DFT results

When Sc2As in P4/nmm, No. 129 is calculated with DFT (r2SCAN), the reflectance R at λ = 589 nm is 37.78 %, the n at 589 nm is 2.787, the optical constant k at λ = 589 nm is 1.891, the n at 193 nm is 1.678 and the optical constant k at λ = 193 nm is 2.112.
We ran hybrid DFT (HSE06) on Bi2Ge2O7 in C2/m, No. 12 and found that its unit-cell parameter a is 7.283 Å, its lattice constant b is 9.312 Å, its unit-cell parameter c is 4.925 Å, its density ρ is 6.821 g/cm³, its mean nearest-neighbor separation is 1.847 Å and its lattice angle β of the conventional cell is 100.2 °.